Calculated properties

Calculations on AlGa<sub>6</sub>P<sub>6</sub>As [#160] with HSE06 yield a calculated widest gap in the density of states around E<sub>F</sub> of 1.941 eV and a calculated energy gap between occupied and unoccupied states of 1.941 eV.

Measurements on undoped BiTaO4 (phase not stated) find a band gap of 2.7 eV. Calculations on Ga on the Bi site (Ga<sub>Bi</sub>) in bismuth orthotantalate [#30] (1 in 4) with HISS yield a calculated widest gap in the density of states around E<sub>F</sub> of 4.926 eV and a calculated energy gap between occupied and unoccupied states of 4.926 eV.

Calculations on a neutral Cl vacancy in Rb2LiCoCl6 [P-3m1] (30-atom cell) with HSE06 (remark: doubtful) yield a calculated widest gap in the density of states around E<sub>F</sub> of 1.331 eV.

With r2SCAN+rVV10, we obtain for Si substituting for Ga (next to 4 As) in Ga2Al4As5Sb [R3] (1 in 8) a calculated widest gap in the density of states around E<sub>F</sub> of 1.025 eV and a calculated energy gap between occupied and unoccupied states of 0.000 eV.

Measurements on SnO2 (P42/mnm) find a band gap of 3.6 eV (rutile, direct, low temperature). Calculations on rutile SnO2 [P42/mnm] with PBE0+SOC yield a calculated widest gap in the density of states around E<sub>F</sub> of 3.670 eV and a calculated energy gap between occupied and unoccupied states of 3.670 eV.

With LDA, we obtain for Si on the Ge site (Si<sub>Ge</sub>) in Al<sub>2</sub>ZnGeN<sub>4</sub> [#121] (1 in 5) a calculated widest gap in the density of states around E<sub>F</sub> of 3.103 eV and a calculated energy gap between occupied and unoccupied states of 3.103 eV.

With LDA+U, we obtain for Os on the U site (Os<sub>U</sub>) in ZnUBa<sub>2</sub>O<sub>6</sub> [#225] (1 in 4) (remark: doubtful) a calculated widest gap in the density of states around E<sub>F</sub> of 1.159 eV.

With PBE0+SOC, we obtain for Sn<sub>2</sub>CdPb<sub>3</sub>S<sub>6</sub> [#2] (remark: doubtful: the k-points may have missed a band edge, or a crossing of bands) a calculated widest gap in the density of states around E<sub>F</sub> of 1.092 eV and a calculated energy gap between occupied and unoccupied states of 1.092 eV.